| Crystal | Space group | Case | Theory | Result |
|---|---|---|---|---|
| In4Co2Sc3 | P-6, #174 | neutral Sc-on-In antisite (10-fold site), 27-atom supercell, referenced to the pure elements | SevenNet-0 (machine-learned potential) | defect formation enthalpy ΔHf -0.49 eV |
| Cd2Zn3S2Te3 | R3m | (11-20) surface, 6.3 Å film | HISS | E_vac − E_CBM 3.37 eV |
| ordered In0.25Al0.75As0.25Sb0.75 | Amm2, #38 | - | HISS | calculated largest gap near EF 1.280 eV; calculated HOMO-LUMO energy gap ΔEHL 1.280 eV |
| Sn4CuNi2 | R-3m, #166 | - | DFT-r2SCAN | mean density of states in a window of roughly ±0.2 eV centred on EF 0.320 states/eV per atom |